Cu2InAlS4 (space group I-4)
functional: r2SCANh
remark: without LO-TO splitting
highest Γ-point phonon frequency: 431 cm-1

tetragonal CaTiO$_3$
functional: DFT-HSE06
remark: without LO-TO splitting
highest Γ-point phonon frequency: 862 cm-1

garnet-type Ca$_3$Zn$_3$Te$_2$O$_{12}$
functional: r2SCANh
remark: without LO-TO splitting
highest Γ-point phonon frequency: 781 cm-1

orthorhombic Ga$_2$Mo$_3$O$_{12}$ (space group Pbcn, #60)
functional: r2SCAN+U+rVV10
remark: without LO-TO splitting
highest Γ-point phonon frequency: 1030 cm-1

tetragonal Na$_4$SnSe$_4$ (space group P-42$_1$c, #114)
functional: r2SCAN+rVV10
remark: without LO-TO splitting
highest Γ-point phonon frequency: 245 cm-1

orthorhombic Ti$_3$Sn$_2$O$_{10}$ (space group Cmm2, #35)
functional: r2SCANh
remark: without LO-TO splitting
highest Γ-point phonon frequency: 808 cm-1

MnReF6 (space group R-3)
functional: r2SCAN+U
remark: without LO-TO splitting
highest Γ-point phonon frequency: 637 cm-1

Zn2GeSiAs4 (space group I-4)
functional: DFT-HSE06
remark: without LO-TO splitting
highest Γ-point phonon frequency: 394 cm-1